With r2SCAN, we obtain for W_Mo⁰ in ordered W0.25Mo0.75 [Pm-3n] (in the tungsten-rich limit, using a cell of 32 atoms) an E_f of 0.13 eV. With PET-MAD-S 1.6 (machine-learned potential), we obtain for As substituting for P in Ag2CuPS4 [I-4] (1 in 4) a substitution energy E_sub of 0.85 eV. With AM05, we obtain for Ni5As2 [C2/c] a N(E) within ~0.4 eV of EF of 0.669 states/eV per atom. With PBEsol, we obtain for ScNbCo2 [P4/mmm] a longitudinal sound velocity vl (polycrystalline) of 5.019 km/s, a shear sound speed (polycrystalline) of 2.315 km/s and a ΘD (elastic) of 319.1 K. Calculations on Ru5NiIr5Co [Imm2] with r2SCAN yield a N(E) within ~0.4 eV of EF of 0.960 states/eV per atom, an electron spin polarization in an energy window around EF of -5.39 %, a maximum local spin moment of 1.990 μ_B and an energy relative to the composition-weighted average of Ru5Ir6Co and Ru5Ni6Co in their Immm forms of 8.540 meV/atom. With PBEsol, we obtain for Pd2Ni2AgIn5 [P3m1] a volume of 18.2 Å³ per atom. With PBEsol+DMFT, we obtain for Re4FeSi3 [I4/mcm] a largest persistent d-electron local moment in the paramagnet of 0.893 μ_B, a maximum instantaneous local moment of a d shell of 1.952 μ_B and a quasiparticle mass enhancement 1/Z of 1.728. With r2SCAN, we obtain for the (100) surface plane of CaSc2Zn9 [C2/m] (4.3 Å thick film) a calculated energy gap of 0.00 eV. With PBEsol, we obtain for Pb substituting for Ge in CaMnGe2O7 [C2] (1 in 6) a cell spin magnetic moment of 9 μ_B and a maximum local spin moment of 2.455 μ_B. Calculations on Zr2Ti2Zn2GaSi [C222] with r2SCAN yield a N(E) within ~0.4 eV of EF of 0.677 states/eV per atom. With r2SCAN, we obtain for RuCo4Cu3 [Pmmm] a magnetic moment of 1.16 μB per atom. Calculations on the (100) surface plane of VO2 [I4/m] (10.0 Å thick film) with HSE03 yield a magnetic moment of 0.33 μB per atom.